r2SCAN run on tetragonal ordered Na0.75Li0.25AlTe2 in P-4, no. 81 finished: crystal density = 3.76 g/cm³, energy relative to competing phases = 12 meV per atom, energy of cohesion = 3.16 eV per atom
r2SCAN run on Tc5Ge3 in I4/mcm finished: crystal density = 10.37 g/cm³, energy relative to competing phases = 105 meV per atom, energy of cohesion = 5.40 eV per atom, N(EF) = 0.92 per eV per atom